HISS predicts that an interfacial S-vacancy–NH complex at the a-SiO2/1L-MoS2 interface (1.5 Å into the monolayer MoS2 from interface 1) (remark: one site in one model; not checked against measurements) has a NH binding energy (positive = bound) vs. the free radical, charge state 0 before and after of 6.19 eV, a binding energy (positive if bound) relative to a free NH radical (Fermi level at the VBM of monolayer MoS2) of 6.19 eV and a binding energy (positive if bound) relative to a free NH radical (Fermi level at mid-gap of monolayer MoS2) of 6.19 eV.
HISS predicts that an O vacancy with added NH near the interface of SiO2 on Si(001) (model 2) (0.2 Å into the amorphous SiO2 from interface 1) (remark: one site in one model; not checked against measurements) has a NH binding energy (positive = bound) vs. the free radical, charge state 0 before and after of 6.48 eV, an Eb(NH) relative to the isolated NH radical, Eb > 0 if bound, EF = EV of Si of 6.48 eV, a binding energy of NH relative to the free radical (positive = bound), Fermi energy at the Si gap centre of 6.48 eV and an energy released on binding a free NH radical, Fermi level at the conduction band minimum of Si of 6.48 eV.
HISS predicts that an O vacancy with added NH near the interface of amorphous Al2O3 on β-Ga2O3(-201) (1.1 Å into the amorphous Al2O3 from interface 1) (remark: one site in one model; a lower structure may be missing; the passivant doesn't stay bonded at the defect; includes a wider rearrangement of the stack; not checked against measurements) has a binding energy (positive if bound) relative to a free NH radical (Fermi level at the VBM of β-Ga2O3) of 9.05 eV.
DFT-r2SCAN gives an O vacancy with added NH near the interface of amorphous La2O3 on amorphous SiO2 (1.8 Å into the amorphous La2O3 from interface 1) (remark: one site in one model; the defect moves or rebonds away from this site; a lower structure may be missing; the passivant doesn't stay bonded at the defect; includes a wider rearrangement of the stack; an unsure charge correction; not checked against measurements) a NH binding energy (positive = bound) vs. the free radical, charge state +2 before and after of 2.32 eV and a binding energy EB relative to the NH radical in vacuum (electron chemical potential at the VBM of amorphous La2O3, positive means bound) of 7.69 eV.